Simulation summary

Formula; System; Theory; me* [mₑ]
Zr2S3Se; free-standing 2D crystal; r2SCAN; 0.49